DFT results

With HSE, we obtain for Al on Sn's site in rutile SnO2 (P42/mnm) (charge +1, spin 1, about C1 symmetry, nucleus: Sn with 6 O at 2.03 to 2.25 Å, 2.25 Å from the atom with the most spin, mean of 2 alike) (remark: the isotropic part lacks core polarization) a smallest-magnitude principal value of the ¹¹⁹Sn hyperfine tensor of 48.3 MHz, a principal ¹¹⁹Sn hyperfine coupling constant of intermediate magnitude of 50.2 MHz and a principal ¹¹⁹Sn hyperfine coupling constant of largest magnitude of 56.6 MHz.